DFT results

Formula, System, Functional, Remark, Eckart tunneling factor at the highest transition state (100 °C), Eckart tunneling factor at the highest transition state (200 °C), Eckart tunneling factor at the highest transition state (300 °C), Eckart tunneling factor at the highest transition state (400 °C)
protonolysis reaction PtF6(g) + HBr(g) → PtBrF5(g) + HF(g), -, ωB97M-V//ωB97X-D3(BJ), -, 1, 1, 1, 1
homogeneous gas reaction in which SiH2ClCH2CH3 and Zn(C2H5)2 swap ligands to yield SiH2(CH2CH3)2 and Zn(C2H5)Cl, -, ωB97M-V//ωB97X-D3(BJ), -, 1, 1, 1, 1
the gas-phase protolysis Ru(CH3)Cp(CO)2 + HCl → Ru(CH3)Cl(CO)2 + CpH, -, ωB97M-V//ωB97X-D3(BJ) (ωB97X-V for some structures), -, 1, 1, 1, 1
the gas-phase silylation NbH3Cp2 + Si2H6 → NbH2(SiH3)Cp2 + SiH4, -, ωB97M-V//ωB97X-D3(BJ), -, 1, 1, 1, 1
the gas-phase protolysis ReCl5 + (CH3)3CNH2 → Re((CH3)3CNH)Cl4 + HCl, -, ωB97M-V//ωB97X-D3(BJ) (ωB97X-V for some structures), -, 0.96, 0.94, 0.93, 0.93
gas-phase reaction Hf(CH3O)(MeCp)2(CH3) + Si(NH2)4 → Hf(CH3O)(MeCp)(CH3)(NH2) + Si(NH2)3(cyclo[C(CH3)CHCHCHCH]), second reactant: a molecular model of an amino group; surface modeled: silicon nitride, ωB97M-V//ωB97X-D3(BJ), "another of the model's groups binds in the highest saddle, which may lie too low", 1, 1, 1, 1
homogeneous gas reaction in which Ti(CH3)Cl3 and SiCl4 swap ligands to yield TiCl4 and SiCl3CH3, -, ωB97M-V//ωB97X-D3(BJ), -, 1, 1, 1, 1
protonolysis reaction HfI4(g) + HBr(g) → HfBrI3(g) + HI(g), -, ωB97M-V//ωB97X-D3(BJ), -, 1.1, 1.1, 1, 1